Simulation summary

| Formula | Space group | Method | Mean distance from the S site to its 6 nearest neighbours [Å] |
|---|---|---|---|
| Ti6C5S | #12 | r2SCAN | 2.370 |